Simulation summary

Formula  Symmetry  Functional  Result
ordered CaIn0.5Ga0.5  P4/mmm  r²SCAN  interband imaginary permittivity ε″ at 0.5 eV 32; interband imaginary permittivity ε″ at 0.75 eV 14; interband imaginary permittivity ε″ at 1 eV 12; interband imaginary permittivity ε″ at 1.25 eV 18; interband imaginary permittivity ε″ at 1.5 eV 19; interband imaginary permittivity ε″ at 2 eV 10
Nb2Rh9Pd  P4/mmm  r²SCAN  interband imaginary permittivity ε″ at 3 eV 28; interband imaginary permittivity ε″ at 5 eV 6.9
LaSe2  P4/nmm  r2SCAN+rVV10  interband imaginary permittivity ε″ at 3 eV 3.3; interband imaginary permittivity ε″ at 5 eV 9.4
YCuGa  Pnma  r²SCAN  interband imaginary permittivity ε″ at 0.5 eV 44; interband imaginary permittivity ε″ at 0.75 eV 42; interband imaginary permittivity ε″ at 1 eV 32; interband imaginary permittivity ε″ at 1.25 eV 30; interband imaginary permittivity ε″ at 1.5 eV 22; interband imaginary permittivity ε″ at 2 eV 12
Mg3In4Bi  C2/m  r²SCAN  interband imaginary permittivity ε″ at 3 eV 7.6; interband imaginary permittivity ε″ at 5 eV 1.6
La2Pt4BiSb3  P-4m2  r²SCAN  interband imaginary permittivity ε″ at 3 eV 10; interband imaginary permittivity ε″ at 5 eV 8.9
Li3Au4Al  I4/mmm  r²SCAN  interband imaginary permittivity ε″ at 0.5 eV 39; interband imaginary permittivity ε″ at 0.75 eV 33; interband imaginary permittivity ε″ at 1 eV 29; interband imaginary permittivity ε″ at 1.25 eV 24; interband imaginary permittivity ε″ at 1.5 eV 23; interband imaginary permittivity ε″ at 2 eV 15
MoMnInC  P-3m1  r²SCAN  interband imaginary permittivity ε″ at 3 eV 19; interband imaginary permittivity ε″ at 5 eV 14
HfZrGe  I4/mmm  r²SCAN  interband imaginary permittivity ε″ at 0.5 eV 63; interband imaginary permittivity ε″ at 0.75 eV 35; interband imaginary permittivity ε″ at 1 eV 22; interband imaginary permittivity ε″ at 1.25 eV 20; interband imaginary permittivity ε″ at 1.5 eV 26; interband imaginary permittivity ε″ at 2 eV 19
HfPd2Al5  I4/mmm  r²SCAN  interband imaginary permittivity ε″ at 3 eV 16; interband imaginary permittivity ε″ at 5 eV 9.3
ScPd2Ag  P4/mmm  r²SCAN  interband imaginary permittivity ε″ at 3 eV 17; interband imaginary permittivity ε″ at 5 eV 6.3
Hf6PtZn5  Immm  r²SCAN  interband imaginary permittivity ε″ at 0.5 eV 44; interband imaginary permittivity ε″ at 0.75 eV 42; interband imaginary permittivity ε″ at 1 eV 41; interband imaginary permittivity ε″ at 1.25 eV 33; interband imaginary permittivity ε″ at 1.5 eV 27; interband imaginary permittivity ε″ at 2 eV 22